Calculations on rhombohedral Ti₂SnN in R3m with PET-OMat-S (machine-learned potential) yield a minimum optical phonon frequency ω_min at the Γ point (imaginary modes negative) of 108.0 1/cm.
Calculations on tetragonal CaMgAu₂Si in I4̄m2 with BEEF-vdW yield a minimum optical phonon frequency ω_min at the Γ point (imaginary modes negative) of 39.61 1/cm.
With r2SCAN, we obtain for Cr2P2O7 in C2/m (remark: not the ground state) a minimum optical phonon frequency ω_min at the Γ point (imaginary modes negative) of 61.18 1/cm.
Calculations on monoclinic CdZn₃Se₂Te₂ in Cm (under biaxial strain of +2.4% in the (001) plane) with PET-MAD-S 1.6+D3(BJ) (machine-learned potential) yield a minimum optical phonon frequency ω_min at the Γ point (imaginary modes negative) of 41.40 1/cm.
Calculations on monoclinic BaPb₂V₆O₁₈ in C2 with PBEsol yield a minimum optical phonon frequency ω_min at the Γ point (imaginary modes negative) of 31.42 1/cm.
With PBEsol, we obtain for orthorhombic TaNb₂W₂Ti in Cmmm a minimum optical phonon frequency ω_min at the Γ point (imaginary modes negative) of 51.06 1/cm.
Calculations on tetragonal HfSiO₄ (hafnium silicate) in I4₁/a (at the lattice parameters of TiSiO₄) with PBEsol yield a minimum optical phonon frequency ω_min at the Γ point (imaginary modes negative) of 163.3 1/cm, an average electronic part of the relative permittivity of 4.326, a long-wavelength index of refraction (isotropic average) of 2.080 and a birefringence (n_e − n_o) of 0.002. Measurements on unstrained HfSiO4 (phase not stated) find an electronic permittivity of 3.8.
Calculations on tetragonal ordered Sn₀.₁Ge₀.₉ in I4̄m2 with MACE-MPA-0 (machine-learned potential) yield a minimum optical phonon frequency ω_min at the Γ point (imaginary modes negative) of 51.60 1/cm.
Calculations on monoclinic BaCuAgSnGe in C2 (at the lattice parameters of BaAuAgSnGe) with PET-OMAD-S (machine-learned potential) yield a minimum optical phonon frequency ω_min at the Γ point (imaginary modes negative) of 15.89 1/cm.
With PET-MAD-S 1.6 (machine-learned potential), we obtain for tetragonal Cs₂ZrBr₅I in I4mm a minimum optical phonon frequency ω_min at the Γ point (imaginary modes negative) of 13.26 1/cm.
With MACE-MPA-0 (machine-learned potential), we obtain for hexagonal TiS (titanium monosulfide) in P6̄m2 a minimum optical phonon frequency ω_min at the Γ point (imaginary modes negative) of 282.1 1/cm.
Calculations on tetragonal PdPtAgGa in I4/mmm with MACE-MPA-0 (machine-learned potential) yield a minimum optical phonon frequency ω_min at the Γ point (imaginary modes negative) of 66.53 1/cm.
With r2SCAN, we obtain for tetragonal BaMnSb in P4/nmm (remark: not the ground state) a minimum optical phonon frequency ω_min at the Γ point (imaginary modes negative) of 50.80 1/cm.
Calculations on pyrite-type magnesium peroxide with AM05 yield a minimum optical phonon frequency ω_min at the Γ point (imaginary modes negative) of 219.2 1/cm.
With PET-OMat-S (machine-learned potential), we obtain for monoclinic Sc₂InAl₃Sb₆ in Pm a minimum optical phonon frequency ω_min at the Γ point (imaginary modes negative) of 29.78 1/cm.
Calculations on rhombohedral Cd₅SSe₃Te in R3m with SevenNet-l3i5 (machine-learned potential) yield a minimum optical phonon frequency ω_min at the Γ point (imaginary modes negative) of 21.63 1/cm.
With r2SCAN, we obtain for rhombohedral CaZn₃SeTe₃ in R3m (under 2 GPa) a minimum optical phonon frequency ω_min at the Γ point (imaginary modes negative) of 14.07 1/cm, an average electronic part of the relative permittivity of 6.539 and a long-wavelength index of refraction (isotropic average) of 2.557.
With r2SCAN, we obtain for cubic GaSbO₄ (gallium antimonate) in F4̄3m a minimum optical phonon frequency ω_min at the Γ point (imaginary modes negative) of -127.3 1/cm, an average electronic part of the relative permittivity of 2.347, a long-wavelength index of refraction (isotropic average) of 1.532 and a birefringence (n_e − n_o) of 0.000.
With PET-OMat-S (machine-learned potential), we obtain for Au2GeTe3 in Imm2 a minimum optical phonon frequency ω_min at the Γ point (imaginary modes negative) of 21.66 1/cm.
Calculations on rock salt indium arsenide (uniaxial strain ε = -1.5% along [110]) with r2SCAN yield a minimum optical phonon frequency ω_min at the Γ point (imaginary modes negative) of 110.7 1/cm.
With PET-OMAD-S (machine-learned potential), we obtain for rhombohedral ScRhH₆ in R3̄m a minimum optical phonon frequency ω_min at the Γ point (imaginary modes negative) of -157.4 1/cm.
With r2SCAN, we obtain for cubic Mn₂CoGa in F4̄3m a minimum optical phonon frequency ω_min at the Γ point (imaginary modes negative) of 171.8 1/cm.
With PBEsol, we obtain for LaAuSeTe in R-3m a minimum optical phonon frequency ω_min at the Γ point (imaginary modes negative) of 27.36 1/cm.
With HSE06, we obtain for KNa4Br5 in R-3m (on the lattice of KNa4Cl5) a minimum optical phonon frequency ω_min at the Γ point (imaginary modes negative) of 51.89 1/cm.
With r2SCAN, we obtain for Zr6NiGa2 in P-62m a minimum optical phonon frequency ω_min at the Γ point (imaginary modes negative) of 108.4 1/cm.
Calculations on orthorhombic Cu₂GeSSe₂ in Cmc2₁ (under biaxial strain of +1.2% in the (010) plane) with r2SCAN yield a minimum optical phonon frequency ω_min at the Γ point (imaginary modes negative) of 55.09 1/cm.
With PET-OMAD-S (machine-learned potential), we obtain for orthorhombic SrSn₃Te₃Se in Amm2 a minimum optical phonon frequency ω_min at the Γ point (imaginary modes negative) of -58.46 1/cm.
With HSE12s, we obtain for orthorhombic TiCuGaAl in Pmmm a minimum optical phonon frequency ω_min at the Γ point (imaginary modes negative) of 135.7 1/cm.
Calculations on RbLiO6 in C2/m with HSE06 yield a minimum optical phonon frequency ω_min at the Γ point (imaginary modes negative) of -233.5 1/cm.
With HSE06, we obtain for trigonal PbZrP₂O₈ in P3̄m1 a minimum optical phonon frequency ω_min at the Γ point (imaginary modes negative) of -75.03 1/cm.
With HSE06, we obtain for B2 rhodium aluminide (under biaxial strain of +2% in the (111) plane) a minimum optical phonon frequency ω_min at the Γ point (imaginary modes negative) of 250.2 1/cm.
With r2SCAN, we obtain for TaZrMn4 in F-43m (remark: doubtful) a minimum optical phonon frequency ω_min at the Γ point (imaginary modes negative) of 145.9 1/cm.